We ran HSE06 on r2SCAN geometries on an O atom (bonded to 1 Ga and 2 Zn; 3.33 Å from the defect) at an O vacancy holding two H (charge 0; as two H on metals; the missing O was bonded to 1 Ga and 2 Zn; nearest metals Ga at 1.8 Å, Zn at 2.0 Å, Zn at 2.8 Å, In at 2.9 Å and Ga at 3.7 Å) in InGaZnO4 (amorphous, low density, 4.75 g/cm³) (remark: such values missed their lab check; a learned potential made the glass) and found that its quadrupole coupling C_Q of ¹⁷O is 4.70 MHz.